{"compound": "MoRu3Al2", "space_group": "P4/mmm", "method": "r²SCAN", "first-neighbor distance r(Ru–Al) [Å]": 2.56, "first-neighbor distance r(Mo–Ru) [Å]": 2.64}
{"compound": "BaAg₂Sn", "space_group": "R-3m", "method": "r²SCAN", "remark": "metallic, and in good metals electrons carry most of the heat", "electronic thermal conductivity LσT at room temperature (Wiedemann–Franz) [W/m-K]": 22, "bulk modulus divided by modulus of rigidity": 2.01, "longitudinal sound velocity [km/s]": 3.19, "transverse acoustic velocity [km/s]": 1.75, "mean sound speed [km/s]": 1.95, "θD [K]": 190, "κL,min [W/m-K]": 0.40}
{"compound": "KMgAs", "space_group": "P4/nmm", "method": "r2SCAN+rVV10", "mh (∥ ab) [mₑ]": 0.55, "hole effective mass along the c axis [mₑ]": 15}
{"compound": "Ta₆W₅Ge", "space_group": "Immm", "method": "r²SCAN", "formation energy per atom [eV/atom]": -0.10}